According to HSE06, harmonic, PtNiP<sub>4</sub> (P2<sub>1</sub>/c) (element: Pt) has a one-dimensional root-mean-square displacement of platinum at 298 K (HSE06) of 0.047 Å.